rev-vdW-DF2//r²SCAN+rVV10 gives the reaction C4H4N* + H2 → pyrrole + H* at a full inhibitor layer of pyrrole (bound by pyrrole → C4H4N* + ½ H2; 4.7 per nm²) on bare (110) face of tungsten (1.48 nm² cell) (remark: r2SCAN+rVV10 missed its lab check on layers' densities and losses) a reaction energy before product desorption, relative to the separated reactants of -1.13 eV, a net reaction energy with reactants and products at infinite separation of 0.09 eV and an energy cost of desorbing the volatile by-product of 1.22 eV.
transition-state theory on optB88-vdW//r²SCAN+rVV10 predicts that the reaction Hf(NEtMe)4 → C12H31HfN4* + H* (by C-H scission; Hf(NEtMe)4 = tetrakis(ethylmethylamido)hafnium) on bare Cu(100) (1.01 nm² cell, gas at 10 Pa) (remark: r2SCAN+rVV10 missed its lab check on sticking probabilities; assumes that the H is carried off; crowded by its periodic images) has a lg(r_net / s⁻¹) per site, competing pathways excluded, T = 150 °C of 2.6, a lg(r_net / s⁻¹) per site, competing pathways excluded, T = 250 °C of 2.9, a lg(r_net / s⁻¹) per site, competing pathways excluded, T = 350 °C of 1.7 and a lg(r_net / s⁻¹) per site, competing pathways excluded, T = 450 °C of 0.8.
RPBE//r²SCAN+rVV10 predicts that the reaction Si(nPr)(OMe)3 → Si(nPr)(OMe)2* + OMe* (Si(nPr)(OMe)3 = trimethoxy(propyl)silane) on bare Co(0001) (1.47 nm² cell) (remark: not checked against measurements) has an E(adsorbed products) − E(separated reactants), with the surface annealed of 0.81 eV.
ωB97M-V//r²SCAN+rVV10 predicts that the reaction MoOF3* + H2 → MoHF3(OH)* on amorphous WO₃ with a surface OH density of 4.1 per nm², a proxy for native tungsten oxide, with the product of O-H* + MoOF₄ → O-MoOF₃* + HF in place (1.46 nm² cell) (remark: not checked against measurements; from a constrained structure, not a true saddle; one patch of a glass that a learned potential made; the precursor's own reaction is doubtful) has an activation energy Ea referenced to the adsorbed state of 2.21 eV and an apparent barrier (transition state vs. separated reactants) of 2.19 eV.
HSE06-D3(BJ)//r²SCAN+rVV10 predicts that Mo(CO)6 adsorbed on a full inhibitor layer of (dimethylamino)dimethyl(octyl)silane (bound by SiMe2(nOct)(NMe2) + H* → SiC10H23* + C2H7N; 2.8 per nm²), less one molecule per cell, on amorphous SiO₂ surface bearing 4.1 OH groups per nm² (1.45 nm² cell) (remark: not checked against measurements; a better pose may have been missed; one patch of a glass that a learned potential made; the reference layer relaxed to a lower form; the slab has a lower form) has a molecular adsorption energy (negative if bound) of -0.55 eV.
transition-state theory on r²SCAN+rVV10 predicts that the reaction Co(C5H5)* + H2 → CoH(C5H5)* + H* (with that H on an atom that held the fragment) on amorphous Si3N4 with 4.3 NH2 and 4.3 NH per nm², carrying the product of N-H* + CoCp2 → N-Co(C5H5)* + CpH (1.16 nm² cell, gas at 10 Pa) (remark: not checked against measurements; a bond of the adsorbed molecule is much longer than in the gas; includes a rearrangement of the surface; its edge-sharing tetrahedra may be unusually reactive; one patch of a glass that a learned potential made; the precursor's own reaction is doubtful; the reference surface relaxed to a lower form; the slab has a lower form) has an Arrhenius Ea of the reaction from the adsorbed state at 250 °C of 0.72 eV, a log10 of the first-order pre-exponential factor for reaction of the adsorbed species in s⁻¹ at 250 °C of 13.3, a log10 of the forward rate constant from the adsorbed state (s⁻¹) at 250 °C of 6.4 and a log10 of the gross forward rate per site in s⁻¹ at 250 °C, not corrected for the reverse reaction of -1.4.
transition-state theory on optB88-vdW//r²SCAN+rVV10 gives (1,3-cyclohexadiene)(p-cymene)ruthenium adsorbed on a full inhibitor layer of butanethiol (bound by BuSH → C4H9S* + ½ H2; 5.6 per nm²) on bare TiN(100) (1.78 nm² cell, gas at 10 Pa) (remark: not checked against measurements; its electronic state is in doubt; the reference layer relaxed to a lower form; with estimated vibrations) a base-10 logarithm of the equilibrium fractional coverage of the intact adsorbate at 250 °C, without reactions of -8.6.
transition-state theory on rev-vdW-DF2//r²SCAN+rVV10 gives the reaction Ge-H* + HfCl4 → Ge-Cl* + HfHCl3 on Ge(100)-(2×1), with one H on each dimer atom (1.28 nm² cell, gas at 10 Pa) (remark: this method missed its lab check on sticking probabilities) an Arrhenius Ea of the reaction from the adsorbed state at 250 °C of 1.07 eV, a log10 of the forward rate constant from the adsorbed state (s⁻¹) at 250 °C of 1.9, a log10 of the back-reaction rate constant in s⁻¹ at 250 °C of 11.7 and a log10 of the reactive sticking coefficient at 250 °C of -11.2.
r²SCAN+rVV10 predicts that the reaction Cl* + PH2(tBu) → H* + PH(tBu)Cl (PH2(tBu) = (tert-butyl)phosphine) on Si0.5Ge0.5(100)-(2×1), with one Cl on each dimer atom (1.22 nm² cell) (remark: this method missed its lab check on barriers; a lower path may exist; one random arrangement of the alloy) has an apparent barrier (transition state vs. separated reactants) of 1.84 eV.
optB88-vdW//r²SCAN+rVV10 gives H2 adsorbed on disordered RuO2 layer on Ru(0001), with 3.8 OH per nm² (a model of ruthenium's native oxide), carrying the product of O-H* + MoO2Br2 → O-MoO2Br* + HBr (1.57 nm² cell) (remark: not checked against measurements; its electronic state is in doubt; one patch of a glass that a learned potential made) a molecular adsorption energy (negative if bound) of -0.12 eV.
rev-vdW-DF2//r²SCAN+rVV10 gives the reaction O-H* + Ru(PhEt)(Et-chd) → O-Ru(PhEt)(Et-chd·H)* (Ru(PhEt)(Et-chd) = (1-ethyl-1,4-cyclohexadiene)(ethylbenzene)ruthenium) on amorphous Si2N2O with 1.7 NH2, 3.4 OH and 3.4 NH per nm² (1.18 nm² cell) (remark: r2SCAN+rVV10 missed its lab check on barriers; a lower path may exist; its edge-sharing tetrahedra may be unusually reactive; one patch of a glass that a learned potential made; the slab has a lower form) an activation energy Ea referenced to the adsorbed state of 1.53 eV and an apparent barrier (transition state vs. separated reactants) of 0.70 eV.
transition-state theory on rev-vdW-DF2//r²SCAN+rVV10 gives the reaction Hf(NMe2)4 → Hf(NMe2)3* + NMe2* (Hf(NMe2)4 = tetrakis(dimethylamido)hafnium) at a full inhibitor layer of (dimethylamino)trimethylsilane (bound by SiMe3(NMe2) + H* → SiC3H9* + C2H7N; 2.8 per nm²) on wurtzite ZnO(0001) surface hydroxylated with 5.6 OH/nm² at bridging sites (1.44 nm² cell, gas at 10 Pa) (remark: not checked against measurements; an unconfirmed saddle; in the adsorbed product the ligand only bridges to the surface; the polar slab has an unscreened field; the product can fall back, so it assumes a further step that takes 1 s; with estimated vibrations) a lg(r_net / s⁻¹) per site, competing pathways excluded, T = 150 °C of -36.8, a lg(r_net / s⁻¹) per site, competing pathways excluded, T = 250 °C of -33.7 and a lg(r_net / s⁻¹) per site, competing pathways excluded, T = 350 °C of -31.6.
r²SCAN+rVV10 predicts that the reaction HfCp(NMe2)3 → C11H22HfN3* + H* (by C-H scission; HfCp(NMe2)3 = (cyclopentadienyl)tris(dimethylamido)hafnium) at a full inhibitor layer of (dimethylamino)dimethyl(octyl)silane (bound by SiMe2(nOct)(NMe2) → SiC12H28N* + ½ H2; 1.9 per nm²), less one molecule per cell, on bare Ru(0001) (1.57 nm² cell) (remark: the reference layer relaxed to a lower form) has a dTS(C–H), reacting atoms of 1.63 Å, a dTS(H–Ru), reacting atoms of 1.70 Å and a dTS(C–Ru), reacting atoms of 2.38 Å.
optB88-vdW//r²SCAN+rVV10 gives the reaction C6H6O3P* + H* → PhPO3H2 at a full inhibitor layer of phenylphosphonic acid (bound by PhPO3H2 + OH* → PC6H5O3* + H* + H2O; 3.3 per nm²) on amorphous HfO₂ surface bearing 6.7 OH groups per nm² (1.19 nm² cell) (remark: r2SCAN+rVV10 missed its lab check on layers' densities and losses; one patch of a glass that a learned potential made) a ΔE_rxn to the separated products of 4.19 eV.
transition-state theory on optB88-vdW//r²SCAN+rVV10 (no better than guessing on published processes) predicts that the initial uptake of (cyclopentadienyl)tris(dimethylamido)hafnium with no inhibitor on native oxide on Co (wurtzite CoO(0001), 5.7 bridging OH nm⁻²) versus amorphous SiO₂ (4.1 OH nm⁻²) (precursor at 10 Pa) (remark: r2SCAN+rVV10 missed its lab check on sticking probabilities; first steps on ideal surfaces, not a film's selectivity; one patch of a glass that a learned potential made; the slab has a lower form; this approach missed its lab check on selectivity; this method nearly closes the oxide's gap; uptake on oxidised Co may be too high) has a lg of the uptake rate on surface-oxidised Co relative to that on SiO₂, at 150 °C of 0.0, a lg of the uptake rate on surface-oxidised Co relative to that on SiO₂, at 250 °C of 0.0 and a lg of the uptake rate on surface-oxidised Co relative to that on SiO₂, at 350 °C of 0.0.
transition-state theory on rev-vdW-DF2//r²SCAN+rVV10 predicts that the reaction Ru(EtCp)2 → C14H17Ru* + H* (by C-H scission; Ru(EtCp)2 = bis(ethylcyclopentadienyl)ruthenium) at a full inhibitor layer of pyridine (bound by pyridine → C5H4N* + H*; 2.0 per nm²) on a-MoO₃ surface (4.1 OH nm⁻²) representing the native oxide of molybdenum (1.46 nm² cell, gas at 10 Pa) (remark: not checked against measurements; a higher saddle may lie on the way; a structure isn't fully relaxed; from a constrained structure, not a true saddle; its electronic state is in doubt; one patch of a glass that a learned potential made; with estimated vibrations) has a log10 of the forward rate constant from the adsorbed state (s⁻¹) at 250 °C of -21.2.
optB88-vdW//r²SCAN+rVV10 gives the reaction MoF6 → MoF4* + F* + F* on bare Ta(110) (1.23 nm² cell) (remark: not checked against measurements; a structure isn't fully relaxed; its electronic state is in doubt; other bonds change too) an E(adsorbed products) − E(separated reactants), with the surface annealed of -7.26 eV.
r²SCAN+rVV10 predicts that H2 adsorbed on a-Al₂O₃ (7.2 OH/nm²) bearing O-Mo(PhEt)(PhEt·H)* formed by O-H* + Mo(PhEt)2 → O-Mo(PhEt)(PhEt·H)* (2.22 nm² cell) (remark: not checked against measurements; one patch of a glass that a learned potential made; the slab has a lower form) has a molecular adsorption energy (negative if bound) of -0.06 eV.
transition-state theory on ωB97M-V//r²SCAN+rVV10 predicts that the reaction Ru(acac)2(CO)2 → RuC12H14O6* (in which the surface's Si-Si bond parts; Ru(acac)2(CO)2 = bis(acetylacetonato)dicarbonylruthenium) on H-passivated Si(100)-2×1 with each dimer atom bonded to one H (2.36 nm² cell, gas at 10 Pa) (remark: r2SCAN+rVV10 missed its lab check on sticking probabilities; with estimated vibrations) has a lg(r_net / s⁻¹) per site, competing pathways excluded, T = 150 °C of -26.2, a lg(r_net / s⁻¹) per site, competing pathways excluded, T = 250 °C of -21.6, a lg(r_net / s⁻¹) per site, competing pathways excluded, T = 350 °C of -18.4 and a lg(r_net / s⁻¹) per site, competing pathways excluded, T = 450 °C of -16.1.
transition-state theory on optB88-vdW//r²SCAN+rVV10 predicts that the reaction O-H* + MoO2Cl2 → O-MoO2Cl* + HCl on GaN(0001) with 3/4 ML OH and 1/4 ML H₂O on the top-layer Ga atoms (1.05 nm² cell, gas at 10 Pa) (remark: r2SCAN+rVV10 missed its lab check on sticking probabilities; a lower path may exist; other bonds change too; the polar slab has an unscreened field; the slab has a lower form) has a log10 of the back-reaction rate constant in s⁻¹ at 250 °C of 10.5 and a log10 of the reactive sticking coefficient at 250 °C of -4.0.
rev-vdW-DF2//r²SCAN+rVV10 gives MoO2Cl2 adsorbed on hydroxylated rutile SnO2(110), with 4.7 terminal OH and 4.7 bridging OH per nm² (1.29 nm² cell) (remark: not checked against measurements; sensitive to the slab's thickness) a molecular adsorption energy (negative if bound) of -0.68 eV.
ωB97M-V//r²SCAN+rVV10 gives the reaction Si-H* + Ru(tmm)(CO)3 → Si-Ru(CO)3(tmm·H)* (Ru(tmm)(CO)3 = tricarbonyl(trimethylenemethane)ruthenium) on 4H-SiC(0001) surface with each outermost Si atom capped by a single H (0.98 nm² cell) (remark: r2SCAN+rVV10 missed its lab check on barriers; on the hexagonally stacked one of this polytype's two terraces) an activation energy Ea referenced to the adsorbed state of 2.08 eV and an apparent barrier (transition state vs. separated reactants) of 1.66 eV.
r²SCAN+rVV10 predicts that the reaction Ru(EtCp)* + H2 → RuH* + EtCpH on AlN(0001), with NH2 on three in four of the top Al atoms and NH3 on the rest, carrying the product of N-H* + Ru(EtCp)(dmpd) → N-Ru(EtCp)* + Hdmpd (1.00 nm² cell) (remark: not checked against measurements; the polar slab has an unscreened field; the precursor's own reaction is doubtful) has a reaction energy before product desorption, relative to the separated reactants of 0.85 eV.
RPBE//r²SCAN+rVV10 gives the reaction N-H* + MoO2Cl2 → N-MoOCl2(OH)* on θ-TaN(0001), with a full layer of NH in the places of the next N (0.89 nm² cell) (remark: r2SCAN+rVV10 missed its lab check on barriers; crowded by its periodic images; its electronic state is in doubt; the adsorbed molecule is an ion) an activation energy Ea referenced to the adsorbed state of 1.26 eV.
optB88-vdW//r²SCAN+rVV10 predicts that the reaction [C6H6N]* + MoCl5 → Cl* + [C6H6N]MoCl4 at a full inhibitor layer of aniline (bound by aniline + OH* → C6H6N* + H2O; 3.3 per nm²), less one molecule per cell, on hydroxylated (0001) surface of hexagonal La₂O₃ with 10.0 OH groups per nm² (1.20 nm² cell) (remark: not checked against measurements; the adsorbed precursor is ionized, so this holds only at about one per cell; the slab has a lower form; the surface has many forms, and lower ones may exist) has an activation energy Ea referenced to the adsorbed state of 0.19 eV.
transition-state theory on optB88-vdW//r²SCAN+rVV10 predicts that tetrakis(dimethylamido)hafnium adsorbed on a full inhibitor layer of aniline (bound by aniline → C6H6N* + H*; 2.7 per nm²), less one molecule per cell, on clean NiSi(010) (Pnma setting, b the shortest axis) (1.13 nm² cell) (remark: not checked against measurements; the slab has a lower form; with estimated vibrations) has an Arrhenius activation energy for molecular desorption (250 °C) of 1.24 eV, a common logarithm of k_des in s⁻¹ for the molecularly adsorbed species leaving intact at 150 °C of 4.3, a common logarithm of k_des in s⁻¹ for the molecularly adsorbed species leaving intact at 250 °C of 7.2 and a common logarithm of k_des in s⁻¹ for the molecularly adsorbed species leaving intact at 350 °C of 9.1.
transition-state theory on r²SCAN+rVV10 gives the reaction Ru(EtCp)(C7H8)* + H2 → RuH(C7H8)* + EtCpH on wurtzite CoO(0001) with 5.7 bridging OH per nm² (a model of cobalt's native oxide), carrying the product of Ru(EtCp)2 → C14H17Ru* + H* (by C-H scission, and then H2O leaves to the gas, taking the surface's OH with it) (1.40 nm² cell, gas at 10 Pa) (remark: not checked against measurements; a higher saddle may lie on the way; a lower path may exist; a spin crossing wasn't calculated; the precursor's own reaction is doubtful) an Arrhenius Ea of the reaction from the adsorbed state at 250 °C of 1.55 eV, a log10 of the first-order pre-exponential factor for reaction of the adsorbed species in s⁻¹ at 250 °C of 10.3, a log10 of the forward rate constant from the adsorbed state (s⁻¹) at 250 °C of -4.7, a log10 of the back-reaction rate constant in s⁻¹ at 250 °C of 9.9 and a log10 of the reactive sticking coefficient at 250 °C of -19.3.
optB88-vdW//r²SCAN+rVV10 gives the reaction [C4H9S]* + MoCl5 → Cl* + [C4H9S]MoCl4* at a full inhibitor layer of butanethiol (bound by BuSH → C4H9S* + ½ H2; 5.0 per nm²), less one molecule per cell, on Mo(110) with a (2×1) array of threefold-coordinated O adatoms at a coverage of 0.5 ML (1.82 nm² cell) (remark: not checked against measurements; the reference layer relaxed to a lower form) a reaction energy before product desorption, relative to the separated reactants of -1.40 eV and a net reaction energy with reactants and products at infinite separation of 0.47 eV.
r²SCAN+rVV10 predicts that the reaction Ru(cymene)(chd) → Ru(chd)* + cymene* (Ru(cymene)(chd) = (1,3-cyclohexadiene)(p-cymene)ruthenium) on bare Pt(111) (1.07 nm² cell) (remark: this method missed its lab check on barriers; crowded by its periodic images; from a constrained structure, not a true saddle; its electronic state is in doubt; the adsorbed molecule has a nearly broken bond) has an activation energy Ea referenced to the adsorbed state of 0.59 eV.